## Tb2NiAs2 (space group P63/mmc), Cu substituting for Ni, 1 in 6
DFT (PBEsol) results
substitution energy: 0.35 eV

## CaSrZnBi₂ (space group Cmc2₁)
PET-OMat-S+D3(BJ) (machine-learned potential) results
atomic volume: 31.3 Å^3/atom

## UCuSb2 (space group P4/nmm), (100) surface, 4.3 Å film
DFT-LDA results
WF: 4.69 eV

## MgZn₂F₆ (space group P-31m), (10-10) slab, 4.4 Å film
vdW-DF3-opt2 results
remark: doubtful: it includes the strain energy of another functional's geometry
surface energy: 0.82 J/m2

## LaCrS3 (space group Pnma), (001) surface, 6.5 Å film
DFT (r2SCAN) results
electron affinity (EA): 3.69 eV

## LaFeCN (space group P4/nmm), Ga on the Fe site (Ga_Fe), 1 in 8
r2SCAN-L results
remark: doubtful: it includes the strain energy of another functional's geometry
substitution energy: 1.03 eV

## LiFeO3 (space group R-3), neutral Li-on-Fe antisite, 40-atom cell, from the pure elements
DFT (r2SCAN) results
E_f: 5.88 eV

## Zr₂TiIr₂In₃ (space group Amm2)
MACE-MPA-0 (machine-learned potential) results
lowest Γ-point phonon frequency excluding acoustic modes (imaginary reported as negative): 64.21 cm⁻¹